Computed values

MS-B86bl predicts that a neutral Ag interstitial in ZrAgAl (space group P31m) (27-atom cell, from the pure elements) (remark: doubtful: it includes the strain energy of another functional's geometry) has a defect formation energy of 2.23 eV.

PET-OMat-S (machine-learned potential) gives a v$_\text{Te}^{0}$ center (2-fold site) in aluminum telluride (space group I4$_1$md) (40-atom cell, Te-rich) a defect formation energy of 2.35 eV.

hybrid DFT (HSE06) predicts that a Pt$_\text{Si}^{0}$ center (site 2 of 3) in La$_2$ScPt$_3$Si$_4$ (space group P-4m2) (30-atom cell, from the pure elements) (remark: doubtful: it includes the strain energy of another functional's geometry) has a defect formation energy of 1.37 eV.

OFR2 predicts that a neutral Au vacancy (8-fold site) in Sr4Au3Bi (space group I4/mmm) (32-atom cell, from the pure elements) (remark: doubtful: it includes the strain energy of another functional's geometry) has a defect formation energy of 1.28 eV.

DFT (r2SCAN) predicts that a v$_\text{Bi}^{0}$ center (next to 8 Bi and 4 La) in CaLaBi$_6$ (space group P4/mmm) (32-atom cell, from the pure elements) (remark: doubtful) has a defect formation energy of 0.40 eV.

rev-vdW-DF2 gives a v$_\text{Pb}^{0}$ center (next to 3 S and 3 Se) in ordered PbS$_{0.5}$Se$_{0.25}$Te$_{0.25}$ (space group P-1) (32-atom cell, from the pure elements) (remark: doubtful: it includes the strain energy of another functional's geometry) a defect formation energy of 2.45 eV.

revTPSS predicts that a B$_\text{i}^{0}$ center in Ta$_4$Nb$_2$C$_3$ (space group P3m1) (36-atom cell, from the pure elements) (remark: doubtful: it includes the strain energy of another functional's geometry) has a defect formation energy of -0.40 eV.

DFT-PBEsol gives a v$_\text{Co}^{0}$ center in MoIr$_2$Co (space group Cmcm) (32-atom cell, from the pure elements) a defect formation energy of 2.30 eV.

DFT-PBEsol gives a neutral Ga vacancy (9-fold site) in Rh2Ga5 (space group P-1) (28-atom cell, Rh-rich) a defect formation energy of 0.97 eV.

SevenNet-l3i5 (machine-learned potential) predicts that a v$_\text{Ru}^{0}$ center (8-fold site) in TiTaRu$_2$ (space group Cmmm) (24-atom cell, from the pure elements) has a defect formation energy of 2.00 eV.

DFT (LDA) gives a neutral Mg-on-Cu antisite in MgYNiCu (space group F-43m) (32-atom cell, from the pure elements) (remark: doubtful: it includes the strain energy of another functional's geometry) a defect formation energy of 0.31 eV.

mBEEF predicts that an O$_\text{i}^{0}$ center in Na$_2$AgSbCl$_6$ (space group R3) (40-atom cell, from the pure elements) (remark: doubtful: it includes the strain energy of another functional's geometry) has a defect formation energy of 0.67 eV.